First-principles data

| Crystal | Case | Method | Remark | Result |
|---|---|---|---|---|
| interstitial fluorine in a stack of amorphous HfO$_2$ sandwiched between Ru(0001) electrodes | 7.4 Å from the electrode's outer plane at interface 1, in the amorphous HfO2, 10.5×10¹³ per cm² | DFT (r2SCAN) | one site in one model; includes another atom's leaving its site; includes a wider rearrangement of the stack; only one void was searched; not checked against measurements | formation energy with E$_F$ at the electrode Fermi level, relative to F$_2$ molecules -4.75 eV |
| interstitial N in a stack of amorphous Al2O3 between Mo(110) electrodes with 6.2 more O per nm² | 6.8 Å from the electrode's outer plane at interface 1, in the amorphous Al2O3, 8.9×10¹³ per cm² | hybrid DFT (HSE06) | one site in one model; includes a wider rearrangement of the stack; a lone defect's would differ; only one void was searched; not checked against measurements | formation energy with E$_F$ at the electrode Fermi level, relative to N$_2$ molecules 2.19 eV |
| C on N's site in a stack of amorphous HfO2 and amorphous SiO2 between TiN(001) electrodes with 1.7 more O per nm² | in the electrode's outer plane at interface 1 (with the amorphous HfO2), at a site bonded to 5 Ti, 8.6×10¹³ per cm² | LAK | one site in one model; not checked against measurements | energy of formation with respect to graphite and isolated N$_2$ molecules, with the Fermi level set by the electrode 2.20 eV |
| C replacing N in the TiN(001) / a-HfO$_2$ / TiN(001) stack | in the electrode's outer plane at interface 1, at a site bonded to 5 Ti, 8.6×10¹³ per cm² | DFT-PBEsol | one site in one model; not checked against measurements | energy of formation with respect to graphite and isolated N$_2$ molecules, with the Fermi level set by the electrode 2.25 eV |
| substitutional Sc_Hf in a Mo(110)/m-HfO$_2$(010)/Mo(110) stack with 5.6 excess O atoms per nm² | 3.2 Å from the electrode's outer plane at interface 1, in the monoclinic HfO2, at a site bonded to 7 O, 9.4×10¹³ per cm² | hybrid DFT (HSE06) | one site in one model; a hybrid's energy for a metal is a doubtful reference; not checked against measurements | formation energy at the electrode Fermi energy with respect to hexagonal close-packed Sc and Hf -0.21 eV |
| Al on Zr's site in a stack of amorphous ZrO2 between TiN(001) electrodes with 5.2 more O per nm² | 2.5 Å from the electrode's outer plane at interface 1, at a site bonded to 1 N + 6 O, 8.6×10¹³ per cm² | DFT (r2SCAN) | one site in one model; includes a wider rearrangement of the stack; not checked against measurements | ΔE$_f$ at the electrode E$_F$, fcc Al and hcp Zr as chemical-potential references 2.22 eV |
| V_O in a Ti$_3$AlC(001)/m-HfO$_2$(001)/Ti$_3$AlC(001) stack | 6.7 Å from the electrode's outer plane at interface 2, in the monoclinic HfO2, at a site bonded to 4 Hf, 7.5×10¹³ per cm² | DFT (r2SCAN) | one site in one model; not checked against measurements | formation energy with E$_F$ at the electrode Fermi level, relative to O$_2$ molecules 6.70 eV; reaction energy for O scavenging from this site by the electrode, interstitial incorporation in its interior (negative = exothermic) 2.54 eV; ΔE(O at this site + existing V_C in electrode → O on the C site), negative if downhill 1.08 eV; ΔE$_{seg}$ of O from this site to the nearer interface (negative = favourable) 1.31 eV |